| compound | method | remark | rate per path of exchange with a surface atom (25 °C) [s⁻¹] | rate per path of exchange with a surface atom (100 °C) [s⁻¹] | rate per path of exchange with a surface atom (250 °C) [s⁻¹] | rate per path of exchange with a surface atom (400 °C) [s⁻¹] |
|---|---|---|---|---|---|---|
| adsorbed Ta monomer on Au(111) stretched biaxially by 1.5% | transition-state theory on RPBE | not checked against measurements; the adatom is metastable, as it's lower once it enters or rearranges the surface; the prefactor is assumed, and may be tenfold off; only a scale, as the barrier is under 3 kT | 2.9e+12 | 4.2e+12 | 7e+12 | 9.9e+12 |